Compound; System; Theory; Remark; Oxygen-17 isotropic hyperfine coupling (HFC) [MHz]; Smallest-magnitude ¹⁷O A-tensor principal component [MHz]; ¹⁷O hyperfine tensor eigenvalue of second-largest magnitude [MHz]; Oxygen-17 principal hyperfine parameter A of largest magnitude [MHz]
amorphous InGaZnO4 of low density (5.53 g/cm³); "O atom (neighbours In at 2.04 Å (which has 5 O), In at 2.10 Å (5 O), In at 2.15 Å (6 O); 3.01 Å from the defect) at an O vacancy holding one H (charge 0; as H on metal; the missing O was bonded to 1 In and 2 Zn; nearest metals Zn at 1.3 Å, Zn at 2.1 Å, In at 2.1 Å, Ga at 3.1 Å and Zn at 3.7 Å)"; r2SCAN; "not checked against measurements; a learned potential made the glass; it may ionize in a larger cell; this form is never the stable one in HSE06"; -53.7; -40.1; -40.5; -80.5